Calculations on the (111) surface of BeCoAlO4 in P4122 (no spin) with r2SCAN (remark: may be polar) yield a surface energy of 2.30 J/m².
Calculations on the (100) surface of HfCoAuZn in I-4m2, #119 with r2SCAN yield a surface energy of 1.85 J/m².
With r2SCAN+rVV10, we obtain for the (001) surface of RbAgTe in P-1 a surface energy of 0.29 J/m².
With r2SCAN, we obtain for the (010) surface of In3AsTe3 in Cm, #8 a surface energy of 0.36 J/m².
With r2SCAN, we obtain for the (21-30) surface of LuAu3Sc2O6 in P6_3/mcm, #193 a surface energy of 0.94 J/m².
Calculations on the (111) surface of ScCo2Ge in Fm-3m with r2SCAN yield a surface energy of 2.26 J/m².
With r2SCAN, we obtain for the (20-21) surface of AlZr3N2 in P6_3/mmc, #194 a surface energy of 1.78 J/m².
Calculations on the (10-11) surface of ordered GeTe0.25Se0.75 in R3m, #160 with r2SCAN+rVV10 yield a surface energy of 0.39 J/m².
Calculations on the (10-10) surface of KPt3Ga2 in P6/mmm, #191 with r2SCAN yield a surface energy of 1.14 J/m².
With r2SCAN, we obtain for the (10-10) surface of Ti2Mo2GaC3 in P6_3/mmc, #194 a surface energy of 2.10 J/m².
Calculations on the (010) surface of TiPd5Au4 in Cmmm, #65 with r2SCAN yield a surface energy of 0.91 J/m².
Calculations on the (100) surface of Li2Ta5Ru3Ir3Al2Sn3 in Imm2, #44 with r2SCAN yield a surface energy of 2.24 J/m².
With r2SCAN, we obtain for the (001) surface of Ca5La4Ge10 in Amm2 (another cut) a surface energy of 0.56 J/m².
With r2SCAN+rVV10, we obtain for the (110) surface of BaY2Te4 in I-42d, #122 a surface energy of 0.55 J/m².
Calculations on the (100) surface of La11Al12O35 in Amm2, #38 with r2SCAN yield a surface energy of 1.38 J/m².
With r2SCAN, we obtain for the (101) surface of AgAl2F7 in Imma, #74 a surface energy of 0.67 J/m².
Calculations on the (0001) surface of ErPt3Ga2 in P6_3/mmc, #194 (different surface termination) with r2SCAN yield a surface energy of 1.62 J/m².
With r2SCAN, we obtain for the (1-12) surface of DyYGaAlO6 in P-1 a surface energy of 1.55 J/m².
With r2SCAN+rVV10, we obtain for the (10-17) surface of RbAcS2 in R-3m, #166 a surface energy of 0.52 J/m².
Calculations on the (100) surface of ordered OsAsTe0.5Se0.5 in P2_1, #4 with r2SCAN+rVV10 yield a surface energy of 1.06 J/m².
With r2SCAN, we obtain for the (110) surface of SrMgB2O5 in C2/c a surface energy of 0.65 J/m².
With r2SCAN, we obtain for the (101) surface of Cd4Ta2O9 in P2_1/c, #14 a surface energy of 1.08 J/m².
With r2SCAN, we obtain for the (0001) surface of Ni2In2Ga in P-3m1, #164 (nonmagnetic calculation) a surface energy of 1.11 J/m².
Calculations on the (110) surface of defect-spinel Al2S3 with r2SCAN+rVV10 yield a surface energy of 0.53 J/m².